First-principles data

According to LAK ΔSCF on r²SCAN geometries, the nearest metal to an H on metal at interstitial H (charge -1) in amorphous In-Zn oxide (In:Zn = 1:2) (remark: not checked against measurements; a learned potential made the glass; without the cell's charged background, about 0.2 eV higher per unit of positive charge; some sites may ionize in a larger cell; some sites aren't minima in HSE06; some sites include a lasting rearrangement of the glass; most sites probably have a lower form) has an average Zn 2p chemical shift at 7 zinc sites from the mean zinc binding energy in the defect-free film of 0.03 eV, a lowest Zn 2p chemical shift from the mean zinc binding energy in the defect-free film (7 sites where the atom is zinc) of -0.43 eV and a shift in Zn 2p core-electron binding energy (ΔCEBE) from the Zn average of the film without defects, maximum of 7 zinc sites of 0.27 eV. According to r²SCAN-D4//ωB97X-D3(BJ), the gas-phase dissociation ZrCl3(OtBu) → ZrCl3 + OtBu (remark: not checked against measurements) has a bond dissociation energy at 0 K of 5.01 eV.